Calculated properties

crystal & system & functional & remark & result \\
\hline
In–N bond cleavage in In(OH)F(H$_2$O)-NHIn(OH)$_2$(H$_2$O) (a cluster model of InN) by HF$_2$⁻ in aqueous solution & 3 further explicit waters, etchant at 1 mol/L, a path on which the metal first binds the new group & r²SCAN-D4/SMD//B3LYP-D4 & this method missed its lab check; includes the metal's uptake of water; the metal may hold too few waters; forms with a further bridge, which can be much lower, were left out & Gibbs energy of the reactant complex relative to the separated reactants (25 °C) -66.9 kJ/mol; Gibbs energy of the first transition state relative to the separated reactants (In-F forms and In-O breaks, 25 °C) -42.3 kJ/mol \\
aqueous H$_2$O$_2$ oxidation, with NH$_3$ participating, of the Ge–Si bond in a cluster mimicking SiGe (Ge(SiH$_3$)$_3$-SiH$_3$) & 3 further explicit waters, etchant at 1 mol/L, its parts already together, multistep oxidation & ωB97M-V/C-PCM//B3LYP-D4 & this method missed its lab check & Gibbs energy of the reactant complex relative to the separated reactants (25 °C) 38.7 kJ/mol; Gibbs energy of the first transition state relative to the separated reactants (Si-O forms, 25 °C) 67.3 kJ/mol; Gibbs energy of the first intermediate relative to the separated reactants (with the bond whole, 25 °C) 58.3 kJ/mol; Gibbs energy of the second transition state relative to the separated reactants (Ge-Si breaks, 25 °C) 65.0 kJ/mol; Gibbs energy of the second intermediate relative to the separated reactants (with the bond broken and nothing in its place, 25 °C) 40.3 kJ/mol; Gibbs energy of the third transition state relative to the separated reactants (Ge-O forms and O-O breaks, 25 °C) 70.2 kJ/mol \\
hydrolysis of the Ga–N bond in the GaN cluster model GaCl$_2$(H$_2$O)-NHGa(OH)$_2$(H$_2$O) by H2O in aqueous solution & 3 further explicit waters, in pure water, hydrolysis & ωB97M-V/C-PCM//B3LYP-D4 & this method missed its lab check; includes the metal's uptake of water; the metal may hold too few waters; forms with a further bridge, which can be much lower, were left out & Gibbs energy of the reactant complex relative to the separated reactants (25 °C) 8.7 kJ/mol; Gibbs energy of the transition state relative to the separated reactants (Ga-N breaks, 25 °C) 32.7 kJ/mol; Gibbs energy of the product complex relative to the separated reactants (25 °C) -24.0 kJ/mol \\
the aqueous cleavage of the Si-O bond of Si(OH)2-O in the ring Si(OH)2O(SiH2O) (a cluster model of strained SiO2) by H2PO4⁻ & 3 further explicit waters, etchant at 1 mol/L, associative path & ωB97M-V/C-PCM//B3LYP-D4 & this method missed its lab check & Gibbs energy of the reactant complex relative to the separated reactants (25 °C) -8.8 kJ/mol; Gibbs energy of the first transition state relative to the separated reactants (Si-O forms, 25 °C) -3.6 kJ/mol; Gibbs energy of the intermediate relative to the separated reactants (adduct, 25 °C) -24.4 kJ/mol; Gibbs energy of the second transition state relative to the separated reactants (Si-O breaks, 25 °C) -19.0 kJ/mol; Gibbs energy of the product complex relative to the separated reactants (25 °C) -104.8 kJ/mol \\
wet-chemical Si-H bond oxidation by aqueous H$_2$SO$_5$ in a Si(SiH$_3$)$_2$(OH)-H cluster representing silicon & 3 further explicit waters, etchant at 1 mol/L, its parts already together, multistep oxidation & PBE0-D3(BJ)/SMD//B3LYP-D4 & this method missed its lab check & Gibbs energy of the reactant complex relative to the separated reactants (25 °C) 14.2 kJ/mol; Gibbs energy of the first transition state relative to the separated reactants (Si-O forms and 2 H transfers, 25 °C) 64.3 kJ/mol; Gibbs energy of the intermediate relative to the separated reactants (adduct, 25 °C) 39.7 kJ/mol; Gibbs energy of the second transition state relative to the separated reactants (H-O forms, Si-H breaks, O-O breaks and 2 H transfers, 25 °C) 104.1 kJ/mol; Gibbs energy of the product complex relative to the separated reactants (25 °C) -429.7 kJ/mol \\
the aqueous cleavage of the Ge-Si bond of GeH(OH)2-SiH3 (a cluster model of SiGe) by HF with H3O⁺ & 3 further explicit waters, etchant at 1 mol/L, its parts already together, associative path & ωB97M-V/SMD//B3LYP-D4 & this method missed its lab check & Gibbs energy of the reactant complex relative to the separated reactants (25 °C) 9.4 kJ/mol; Gibbs energy of the first transition state relative to the separated reactants (Ge-F forms and 2 H transfers, 25 °C) 29.8 kJ/mol; Gibbs energy of the intermediate relative to the separated reactants (adduct, 25 °C) -1.0 kJ/mol; Gibbs energy of the second transition state relative to the separated reactants (Ge-Si breaks and 4 H transfers, 25 °C) 175.1 kJ/mol; Gibbs energy of the product complex relative to the separated reactants (25 °C) -17.8 kJ/mol \\
the aqueous cleavage of the Si-O bond of SiH(CH3)2-OSiH3 (a cluster model of a silylated oxide or low-k film) by OH⁻ & 3 further explicit waters, etchant at 1 mol/L, associative path & ωB97M-V/SMD//B3LYP-D4 & this method missed its lab check & Gibbs energy of the reactant complex relative to the separated reactants (25 °C) 38.0 kJ/mol; Gibbs energy of the first transition state relative to the separated reactants (Si-O forms, 25 °C) 55.8 kJ/mol; Gibbs energy of the intermediate relative to the separated reactants (adduct, 25 °C) 40.5 kJ/mol; Gibbs energy of the second transition state relative to the separated reactants (Si-O breaks, 25 °C) 49.0 kJ/mol; Gibbs energy of the product complex relative to the separated reactants (25 °C) 2.9 kJ/mol \\
oxidation of the Si–Ge bond in the SiGe cluster model SiH$_2$(GeH$_3$)-GeH$_3$ by HOCl in aqueous solution & 3 further explicit waters, etchant at 1 mol/L, one-step oxidation & PBE0-D3(BJ)/SMD//B3LYP-D4 & this method missed its lab check & Gibbs energy of the reactant complex relative to the separated reactants (25 °C) 25.1 kJ/mol; Gibbs energy of the transition state relative to the separated reactants (Si-O forms, Ge-O forms, Si-Ge breaks, O-Cl breaks and H transfer, 25 °C) 89.1 kJ/mol; Gibbs energy of the product complex relative to the separated reactants (25 °C) -332.5 kJ/mol \\
the aqueous cleavage of the Si-N bond of SiF3-NHSi(CH3)3 (a cluster model of SiCN) by HF & 3 further explicit waters, etchant at 1 mol/L, associative path & LC-ωPBE-D3(BJ)/SMD//B3LYP-D4 & this method missed its lab check & Gibbs energy of the reactant complex relative to the separated reactants (25 °C) 30.2 kJ/mol; Gibbs energy of the first transition state relative to the separated reactants (Si-F forms and 2 H transfers, 25 °C) 36.4 kJ/mol; Gibbs energy of the first intermediate relative to the separated reactants (adduct, 25 °C) 7.6 kJ/mol; Gibbs energy of the second intermediate relative to the separated reactants (adduct, 25 °C) -28.1 kJ/mol; Gibbs energy of the third transition state relative to the separated reactants (Si-O forms, 25 °C) -13.4 kJ/mol; Gibbs energy of the third intermediate relative to the separated reactants (adduct, 25 °C) -53.8 kJ/mol \\
the aqueous cleavage of the Si-N bond of Si(CH3)(OH)2-NHSiH3 (a cluster model of SiCN) by OH⁻ with N(CH3)4⁺ & 3 further explicit waters, etchant at 1 mol/L, its parts already together, associative path & ωB97M-V/SMD//B3LYP-D4 & this method missed its lab check & Gibbs energy of the reactant complex relative to the separated reactants (25 °C) -8.2 kJ/mol; Gibbs energy of the first transition state relative to the separated reactants (Si-O forms and H transfer, 25 °C) 47.5 kJ/mol; Gibbs energy of the intermediate relative to the separated reactants (adduct, 25 °C) 19.5 kJ/mol; Gibbs energy of the second transition state relative to the separated reactants (Si-N breaks and H transfer, 25 °C) 61.6 kJ/mol; Gibbs energy of the product complex relative to the separated reactants (25 °C) -43.4 kJ/mol \\
Ge-Ge bond cleavage in Ge(OH)$_3$-GeH$_3$ (a cluster model of germanium) by NH$_2$O⁻ in aqueous solution & 3 further explicit waters, etchant at 1 mol/L, associative path & ωB97M-V/SMD//B3LYP-D4 & this method missed its lab check & Gibbs energy of the reactant complex relative to the separated reactants (25 °C) -5.2 kJ/mol; Gibbs energy of the first transition state relative to the separated reactants (Ge-O forms, 25 °C) 17.0 kJ/mol; Gibbs energy of the first intermediate relative to the separated reactants (adduct, 25 °C) -4.9 kJ/mol; Gibbs energy of the second transition state relative to the separated reactants (Ge-Ge breaks, 25 °C) 71.9 kJ/mol; Gibbs energy of the second intermediate relative to the separated reactants (with the bond broken and a new group on the center, 25 °C) 56.5 kJ/mol; Gibbs energy of the third transition state relative to the separated reactants (H transfer, 25 °C) 79.0 kJ/mol \\
the aqueous oxidation of the Si-Si bond of Si(OH)3-SiH(SiH3)2 (a cluster model of silicon) by HO2⁻ & 3 further explicit waters, etchant at 1 mol/L, multistep oxidation & ωB97M-V/SMD//B3LYP-D4 & this method missed its lab check & Gibbs energy of the reactant complex relative to the separated reactants (25 °C) -19.1 kJ/mol; Gibbs energy of the first transition state relative to the separated reactants (Si-O forms, 25 °C) 15.7 kJ/mol; Gibbs energy of the intermediate relative to the separated reactants (adduct, 25 °C) -4.1 kJ/mol; Gibbs energy of the second transition state relative to the separated reactants (Si-O forms, Si-Si breaks, O-O breaks and H transfer, 25 °C) 16.3 kJ/mol; Gibbs energy of the product complex relative to the separated reactants (25 °C) -539.0 kJ/mol \\
the aqueous cleavage of the In-O bond of In(OH)2(H2O)-OIn(OH)2(H2O) (a cluster model of In2O3) by H2PO4⁻ & 3 further explicit waters, etchant at 1 mol/L, a path on which the metal first binds the new group & PBE0-D3(BJ)/SMD//B3LYP-D4 & this method missed its lab check; includes the metal's uptake of water; the metal may hold too few waters; forms with a further bridge, which can be much lower, were left out & Gibbs energy of the reactant complex relative to the separated reactants (25 °C) -59.1 kJ/mol; Gibbs energy of the first transition state relative to the separated reactants (In-O forms and H transfer, 25 °C) -40.6 kJ/mol; Gibbs energy of the intermediate relative to the separated reactants (with the bond whole and a new group other than water on the metal, 25 °C) -88.2 kJ/mol; Gibbs energy of the second transition state relative to the separated reactants (In-O breaks, 25 °C) -49.1 kJ/mol \\
In–N bond cleavage in InF$_2$(H$_2$O)-NHIn(OH)$_2$(H$_2$O) (a cluster model of InN) by HF$_2$⁻ in aqueous solution & 3 further explicit waters, etchant at 1 mol/L, a path on which the metal first binds the new group & ωB97M-V/C-PCM//B3LYP-D4 & this method missed its lab check; includes the metal's uptake of water; the metal may hold too few waters; forms with a further bridge, which can be much lower, were left out & Gibbs energy of the reactant complex relative to the separated reactants (25 °C) -89.3 kJ/mol; Gibbs energy of the first transition state relative to the separated reactants (In-F forms and In-O breaks, 25 °C) -68.4 kJ/mol; Gibbs energy of the intermediate relative to the separated reactants (with the bond whole and a new group other than water on the metal, 25 °C) -108.8 kJ/mol; Gibbs energy of the second transition state relative to the separated reactants (In-N breaks and H transfer, 25 °C) -38.5 kJ/mol; Gibbs energy of the product complex relative to the separated reactants (25 °C) -130.8 kJ/mol \\
breaking of the Si-O bond of SiH$_3$-OH by acid hydrolysis with H$_3$O⁺ as the aqueous etchant & 3 further explicit waters, etchant at 1 mol/L, associative path & ωB97M-V/SMD//B3LYP-D4 & this method missed its lab check; probably too high, as the hydronium must stay beside the bond & Gibbs energy of the reactant complex relative to the separated reactants (25 °C) 27.9 kJ/mol; Gibbs energy of the intermediate relative to the separated reactants (adduct, 25 °C) 46.5 kJ/mol; Gibbs energy of the product complex relative to the separated reactants (25 °C) 28.3 kJ/mol \\
aqueous-phase reaction Si(OH)$_3$-Si(OH)$_3$ + HF$_2$⁻ (Si–Si cleavage, Si cluster model) & 3 further explicit waters, etchant at 1 mol/L, associative path & ωB97M-V/SMD//B3LYP-D4 & this method missed its lab check & Gibbs energy of the reactant complex relative to the separated reactants (25 °C) 10.0 kJ/mol; Gibbs energy of the first transition state relative to the separated reactants (Si-F forms, 25 °C) 27.8 kJ/mol; Gibbs energy of the first intermediate relative to the separated reactants (adduct, 25 °C) 12.8 kJ/mol; Gibbs energy of the second transition state relative to the separated reactants (Si-Si breaks, 25 °C) 65.9 kJ/mol; Gibbs energy of the second intermediate relative to the separated reactants (with the bond broken and a new group on the center, 25 °C) 30.6 kJ/mol; Gibbs energy of the third transition state relative to the separated reactants (H transfer, 25 °C) 36.3 kJ/mol \\
NH$_4$⁺-assisted Si–N cleavage by aqueous HF$_2$⁻ in the Si(CH$_2$SiH$_3$)(OH)$_2$-NHSiH$_3$ model of SiCN & 3 further explicit waters, etchant at 1 mol/L, its parts already together, associative path & PBE0-D3(BJ)/SMD//B3LYP-D4 & this method missed its lab check & Gibbs energy of the reactant complex relative to the separated reactants (25 °C) 7.3 kJ/mol; Gibbs energy of the first transition state relative to the separated reactants (Si-F forms, 25 °C) 62.3 kJ/mol; Gibbs energy of the intermediate relative to the separated reactants (adduct, 25 °C) 10.5 kJ/mol; Gibbs energy of the second transition state relative to the separated reactants (Si-N breaks, 25 °C) 15.4 kJ/mol; Gibbs energy of the product complex relative to the separated reactants (25 °C) -29.2 kJ/mol \\
cleavage of the Si–H bond in the Si(SiH$_3$)$_3$–H cluster model of silicon by F⁻ in aqueous solution & no further explicit waters, etchant at 1 mol/L, associative path & r²SCAN-D4/SMD//B3LYP-D4 & this method missed its lab check; with so few waters the separated reactants lie too high, so the etchant seems too reactive & Gibbs energy of the reactant complex relative to the separated reactants (25 °C) -5.1 kJ/mol; Gibbs energy of the intermediate relative to the separated reactants (adduct, 25 °C) -30.1 kJ/mol; Gibbs energy of the product complex relative to the separated reactants (25 °C) 68.9 kJ/mol \\
the aqueous cleavage of the In-N bond of InF2(H2O)-NHIn(OH)2(H2O) (a cluster model of InN) by HCl & 3 further explicit waters, etchant at 1 mol/L, its parts already together, a path on which the metal first binds the new group & r²SCAN-D4/SMD//B3LYP-D4 & this method missed its lab check; includes the metal's uptake of water; the metal may hold too few waters; forms with a further bridge, which can be much lower, were left out & Gibbs energy of the reactant complex relative to the separated reactants (25 °C) -103.7 kJ/mol; Gibbs energy of the first transition state relative to the separated reactants (In-Cl forms, 25 °C) -81.2 kJ/mol; Gibbs energy of the intermediate relative to the separated reactants (with the bond whole and a new group other than water on the metal, 25 °C) -127.5 kJ/mol; Gibbs energy of the second transition state relative to the separated reactants (In-N breaks and H transfer, 25 °C) -59.2 kJ/mol; Gibbs energy of the product complex relative to the separated reactants (25 °C) -131.8 kJ/mol \\
the aqueous cleavage of the Si-O bond of SiF3-OZr(OH)3 (a cluster model of a silicate of Zr) by HF & 3 further explicit waters, etchant at 1 mol/L, associative path & PBE0-D3(BJ)/SMD//B3LYP-D4 & this method missed its lab check; includes the metal's uptake of water; the metal may hold too few waters; forms with a further bridge, which can be much lower, were left out & Gibbs energy of the reactant complex relative to the separated reactants (25 °C) -32.3 kJ/mol; Gibbs energy of the first transition state relative to the separated reactants (Si-F forms, 25 °C) -15.3 kJ/mol; Gibbs energy of the first intermediate relative to the separated reactants (adduct, 25 °C) -40.5 kJ/mol; Gibbs energy of the second transition state relative to the separated reactants (2 H transfers, 25 °C) -1.2 kJ/mol; Gibbs energy of the second intermediate relative to the separated reactants (adduct, 25 °C) -23.1 kJ/mol; Gibbs energy of the third transition state relative to the separated reactants (Si-O forms, 25 °C) -6.9 kJ/mol \\
Al–O bond cleavage in Al(OH)$_2$(H$_2$O)-OAl(OH)$_2$(H$_2$O) (a cluster model of Al$_2$O$_3$) by H$_2$PO$_4$⁻ in aqueous solution & 3 further explicit waters, etchant at 1 mol/L, a path on which the metal first binds the new group & ωB97M-V/C-PCM//B3LYP-D4 & this method missed its lab check; includes the metal's uptake of water; the metal may hold too few waters; forms with a further bridge, which can be much lower, were left out & Gibbs energy of the reactant complex relative to the separated reactants (25 °C) -33.2 kJ/mol; Gibbs energy of the first transition state relative to the separated reactants (Al-O forms and H transfer, 25 °C) -35.2 kJ/mol; Gibbs energy of the intermediate relative to the separated reactants (with the bond whole and a new group other than water on the metal, 25 °C) -74.0 kJ/mol; Gibbs energy of the second transition state relative to the separated reactants (Al-O breaks, 25 °C) -38.5 kJ/mol; Gibbs energy of the product complex relative to the separated reactants (25 °C) -58.0 kJ/mol \\
the aqueous oxidation of the Si-Si bond of SiH(SiH3)2-SiH3 (a cluster model of silicon) by H2O2 & 4 further explicit waters, etchant at 1 mol/L, multistep oxidation & ωB97M-V/C-PCM//B3LYP-D4 & this method missed its lab check & Gibbs energy of the reactant complex relative to the separated reactants (25 °C) 38.0 kJ/mol; Gibbs energy of the intermediate relative to the separated reactants (with the bond whole, 25 °C) 107.4 kJ/mol; Gibbs energy of the second transition state relative to the separated reactants (Si-O forms, Si-Si breaks, O-O breaks and 2 H transfers, 25 °C) 144.7 kJ/mol; Gibbs energy of the product complex relative to the separated reactants (25 °C) -448.9 kJ/mol \\
Si-O bond scission in Si(CH$_3$)$_2$(OH)-OSi(OH)$_3$ (low-k OSG cluster model) by aqueous HF in the presence of H$_3$PO$_4$ & 3 further explicit waters, etchant at 1 mol/L, its parts already together, associative path & ωB97M-V/SMD//B3LYP-D4 & this method missed its lab check & Gibbs energy of the reactant complex relative to the separated reactants (25 °C) 15.3 kJ/mol; Gibbs energy of the first transition state relative to the separated reactants (Si-F forms and 3 H transfers, 25 °C) 82.6 kJ/mol; Gibbs energy of the first intermediate relative to the separated reactants (adduct, 25 °C) 51.6 kJ/mol; Gibbs energy of the second intermediate relative to the separated reactants (adduct, 25 °C) 71.6 kJ/mol; Gibbs energy of the product complex relative to the separated reactants (25 °C) -0.9 kJ/mol \\
wet-etch reaction in which liquid water breaks the Ge-Ge bond of germanium modeled as a Ge(GeH$_3$)(OH)$_2$-GeH$_3$ cluster & 2 further explicit waters, in pure water, direct path with no adduct & r²SCAN-D4/SMD//B3LYP-D4 & this method missed its lab check & Gibbs energy of the reactant complex relative to the separated reactants (25 °C) 8.7 kJ/mol; Gibbs energy of the first transition state relative to the separated reactants (Ge-O forms, Ge-Ge breaks and H transfer, 25 °C) 132.0 kJ/mol; Gibbs energy of the intermediate relative to the separated reactants (with the bond broken and a new group on the center, 25 °C) 117.2 kJ/mol; Gibbs energy of the product complex relative to the separated reactants (25 °C) 2.8 kJ/mol \\
reaction Si(SiH$_3$)F$_2$-SiH$_3$ + HF$_2$⁻ (Si-Si cleavage, aqueous, Si cluster model) & 1 further explicit water, etchant at 1 mol/L, associative path & DLPNO-CCSD(T)/CBS//B3LYP-D4 plus ωB97M-V/SMD solvation & this method missed its lab check; with so few waters the separated reactants lie too high, so the etchant seems too reactive & Gibbs energy of the reactant complex relative to the separated reactants (25 °C) 33.6 kJ/mol; Gibbs energy of the first intermediate relative to the separated reactants (adduct, 25 °C) 2.3 kJ/mol; Gibbs energy of the second transition state relative to the separated reactants (Si-Si breaks, 25 °C) 57.9 kJ/mol; Gibbs energy of the second intermediate relative to the separated reactants (with the bond broken and a new group on the center, 25 °C) 53.8 kJ/mol; Gibbs energy of the product complex relative to the separated reactants (25 °C) -145.5 kJ/mol \\
the aqueous cleavage of the Ge-O bond of Ge(OGeH3)(OH)2-OGeH3 (a cluster model of GeO2) by HF2⁻ & 3 further explicit waters, etchant at 1 mol/L, associative path & r²SCAN-D4/SMD//B3LYP-D4 & this method missed its lab check & Gibbs energy of the reactant complex relative to the separated reactants (25 °C) 6.8 kJ/mol; Gibbs energy of the first transition state relative to the separated reactants (Ge-F forms, 25 °C) 25.4 kJ/mol; Gibbs energy of the first intermediate relative to the separated reactants (adduct, 25 °C) 1.4 kJ/mol; Gibbs energy of the second transition state relative to the separated reactants (H transfer, 25 °C) 7.8 kJ/mol; Gibbs energy of the second intermediate relative to the separated reactants (adduct, 25 °C) 6.0 kJ/mol; Gibbs energy of the third transition state relative to the separated reactants (Ge-O breaks, 25 °C) 23.6 kJ/mol \\
aqueous-phase B–O bond breaking in the BF$_2$-OSi(OH)$_3$ borosilicate-glass cluster model by HF and HCl & 3 further explicit waters, etchant at 1 mol/L, its parts already together, associative path & ωB97M-V/C-PCM//B3LYP-D4 & this method missed its lab check & Gibbs energy of the reactant complex relative to the separated reactants (25 °C) 19.5 kJ/mol; Gibbs energy of the first intermediate relative to the separated reactants (adduct, 25 °C) -15.9 kJ/mol; Gibbs energy of the second intermediate relative to the separated reactants (adduct, 25 °C) -19.4 kJ/mol; Gibbs energy of the product complex relative to the separated reactants (25 °C) -21.0 kJ/mol \\
the aqueous cleavage of the Si-N bond of Si(CH2SiH3)(OH)2-NHSiH3 (a cluster model of SiCN) by HO2⁻ (keeping its O-O bond) & 3 further explicit waters, etchant at 1 mol/L, associative path & r²SCAN-D4/SMD//B3LYP-D4 & this method missed its lab check & Gibbs energy of the reactant complex relative to the separated reactants (25 °C) -15.6 kJ/mol; Gibbs energy of the first transition state relative to the separated reactants (Si-O forms, 25 °C) 28.2 kJ/mol; Gibbs energy of the first intermediate relative to the separated reactants (adduct, 25 °C) 19.3 kJ/mol; Gibbs energy of the second transition state relative to the separated reactants (H transfer, 25 °C) 37.0 kJ/mol; Gibbs energy of the second intermediate relative to the separated reactants (adduct, 25 °C) 17.9 kJ/mol; Gibbs energy of the third transition state relative to the separated reactants (Si-N breaks and H transfer, 25 °C) 23.4 kJ/mol \\
aqueous-phase Si–Si bond scission by water (aided by H$_3$PO$_4$) in the Si(SiH$_3$)$_2$F-SiH$_3$ cluster model of Si & 3 further explicit waters, etchant at 1 mol/L, associative path & LC-ωPBE-D3(BJ)/SMD//B3LYP-D4 & this method missed its lab check & Gibbs energy of the reactant complex relative to the separated reactants (25 °C) 8.4 kJ/mol; Gibbs energy of the first transition state relative to the separated reactants (Si-O forms and 2 H transfers, 25 °C) 82.1 kJ/mol; Gibbs energy of the first intermediate relative to the separated reactants (adduct, 25 °C) 67.2 kJ/mol; Gibbs energy of the second transition state relative to the separated reactants (Si-Si breaks, 25 °C) 123.9 kJ/mol; Gibbs energy of the second intermediate relative to the separated reactants (with the bond broken and a new group on the center, 25 °C) 117.7 kJ/mol; Gibbs energy of the third transition state relative to the separated reactants (2 H transfers, 25 °C) 116.5 kJ/mol \\
splitting of the Si–Cl bond in Si(SiH$_3$)$_3$–Cl (a cluster mimicking Si after halogen-based etching) by molecular water under aqueous conditions & 4 further explicit waters, in pure water, associative path & LC-ωPBE-D3(BJ)/SMD//B3LYP-D4 & this method missed its lab check & Gibbs energy of the reactant complex relative to the separated reactants (25 °C) 27.2 kJ/mol; Gibbs energy of the first transition state relative to the separated reactants (Si-O forms, 25 °C) 31.6 kJ/mol; Gibbs energy of the intermediate relative to the separated reactants (adduct, 25 °C) 26.1 kJ/mol; Gibbs energy of the second transition state relative to the separated reactants (Si-Cl breaks and H transfer, 25 °C) 24.3 kJ/mol; Gibbs energy of the product complex relative to the separated reactants (25 °C) 10.6 kJ/mol \\
HF-induced splitting of In(OH)F(H$_2$O)-NHIn(OH)$_2$(H$_2$O) (InN model cluster) at its In–N bond under aqueous conditions & 3 further explicit waters, etchant at 1 mol/L, a path on which the metal first binds the new group & PBE0-D3(BJ)/SMD//B3LYP-D4 & this method missed its lab check; includes the metal's uptake of water; the metal may hold too few waters; forms with a further bridge, which can be much lower, were left out & Gibbs energy of the reactant complex relative to the separated reactants (25 °C) -47.1 kJ/mol; Gibbs energy of the first transition state relative to the separated reactants (In-F forms, 25 °C) -16.4 kJ/mol; Gibbs energy of the intermediate relative to the separated reactants (with the bond whole and a new group other than water on the metal, 25 °C) -56.9 kJ/mol; Gibbs energy of the product complex relative to the separated reactants (25 °C) -61.0 kJ/mol \\
reaction in which HF$_2$⁻ cleaves the Ge–N bond of GeF$_3$-NHGe(OH)$_3$, a model fragment of an oxidised germanium nitride surface, in an aqueous medium & 3 further explicit waters, etchant at 1 mol/L, associative path & r²SCAN-D4/SMD//B3LYP-D4 & this method missed its lab check & Gibbs energy of the reactant complex relative to the separated reactants (25 °C) 0.9 kJ/mol; Gibbs energy of the first transition state relative to the separated reactants (Ge-O forms, 25 °C) 4.3 kJ/mol; Gibbs energy of the first intermediate relative to the separated reactants (adduct, 25 °C) -41.8 kJ/mol; Gibbs energy of the second intermediate relative to the separated reactants (adduct, 25 °C) -38.8 kJ/mol; Gibbs energy of the third transition state relative to the separated reactants (2 H transfers, 25 °C) -42.3 kJ/mol; Gibbs energy of the third intermediate relative to the separated reactants (adduct, 25 °C) -47.2 kJ/mol \\